Computed values

With PET-OMat-S+D3(BJ) (machine-learned potential), we obtain for the (100) face of beryllium cadmium tin arsenide BeCdSn2As4 (space group I-4, #82) (11.6 Å film) a γ_surf of 0.8 J m-2.
With optB86b-vdW, we obtain for the (0001) face of Mg-Ga compound Mg2Ga (space group P6_3/mmc, #194) (21.6 Å film) a γ_surf of 0.7 J m-2.
Calculations on the (11-20) face of Ru-Rh-Co compound Ru2RhCo3 (space group P3m1, #156) (7.9 Å film) with MACE-MPA-0 (machine-learned potential) yield a γ_surf of 2.6 J m-2.
Calculations on the (110) face of V-Mo-Pd compound V3Mo2Pd (space group P4/mmm, #123) (8.7 Å film) with DFT-PBEsol yield a γ_surf of 2.6 J m-2.
Calculations on the ordered Cd0.8Hg0.2S (100) surface (space group Imm2, #44) (8.3 Å film) with PET-MAD-S 1.6 (machine-learned potential) yield a γ_surf of 0.4 J m-2.
With DFT-PBEsol, we obtain for the (110) face of scandium oxide Sc4O (space group Cmce, #64) (5.6 Å film) a γ_surf of 1.6 J m-2.
With DFT-PBEsol, we obtain for the (100) surface of YZn2Ga2 (space group I4/mmm) (10.1 Å film) (remark: doubtful: the cells may differ in a second way, such as a distortion that only some of them made, so their differences needn't come from the stated change) a γ_surf of 1.2 J m-2.
With mBEEF, we obtain for the (100) face of Pt-Pd compound PtPd3 (space group I4/mmm, #139) (5.8 Å film) (remark: doubtful: it includes the strain energy of another functional's geometry) a γ_surf of 1.6 J m-2.
With optPBE-vdW, we obtain for the ordered TiGe0.5Si1.5 (110) surface (space group Pmm2, #25) (9.0 Å film) (remark: doubtful: it includes the strain energy of another functional's geometry) a γ_surf of 1.4 J m-2.
With DFT-PBEsol, we obtain for the (110) surface of Ti8Nb (space group I4/mmm) (18.4 Å film) a γ_surf of 1.8 J m-2.
Calculations on the (110) face of titanium selenide Ti5Se4 (space group I4/m, #87) (13.6 Å film) with DFT-HSE06 (remark: doubtful: it includes the strain energy of another functional's geometry) yield a γ_surf of 0.5 J m-2.
With DFT-r2SCAN, we obtain for the (001) face of Nb-W-Mo compound Nb3WMo2 (space group Imma, #74) (13.6 Å film) a γ_surf of 2.9 J m-2.
Calculations on the (10-10) face of Nb-Ni-Al compound NbNi2Al (space group P6_3/mmc, #194) (10.4 Å film) with DFT-r2SCAN yield a γ_surf of 3.0 J m-2.
With MACE-MPA-0 (machine-learned potential), we obtain for the (11-20) surface of Sr2FeAuO6 (space group R-3) (8.4 Å film) (remark: not the ground state) a γ_surf of 0.7 J m-2.
With MS1, we obtain for the (110) face of Hf-Ag-Cu-In compound HfAgCuIn (space group F-43m, #216) (13.8 Å film) (remark: doubtful: it includes the strain energy of another functional's geometry) a γ_surf of 1.3 J m-2.
Calculations on the (10-10) face of scandium sulfide ScS (space group P6_3/mmc, #194) (9.2 Å film) with HISS (remark: doubtful: it includes the strain energy of another functional's geometry) yield a γ_surf of 0.9 J m-2.